r2SCAN+rVV10 predicts that La4GeTeSe2 [P2/m] has a La 5d orbital occupancy per atom of 2.1, a La 4f orbital occupancy per atom of 0.2, an occupied La 4f band centre relative to E_F of -2.10 eV, a Ge 4s orbital occupancy per atom of 1.4, an occupied Ge 4s band centre relative to E_F of -7.71 eV and a Ge 4p orbital occupancy per atom of 3.0.
r2SCAN+rVV10 gives Bi₃Hf₄S [Pmmn, orthorhombic] a DOS at E_F with SOC of 0.33 per eV per atom.
r2SCAN+rVV10 gives Y3Se2S2 [C2/m] an absorption cross section per particle volume (C_abs/V) for a small sphere immersed in water, 400 to 700 nm of 2.7 μm²/μm³ and an absorption cross section per particle volume (C_abs/V) for a small sphere immersed in water, 700 to 1350 nm of 22 μm²/μm³.
r2SCAN predicts that La6AgIn3 [P21/m] has a La 5d orbital occupancy per atom of 2.2, an occupied La 5d band centre relative to E_F of -1.41 eV, a La 4f orbital occupancy per atom of 0.1, an occupied La 4f band centre relative to E_F of -0.89 eV, an Ag 4d orbital occupancy per atom of 9.7 and an occupied Ag 4d band centre relative to E_F of -4.91 eV.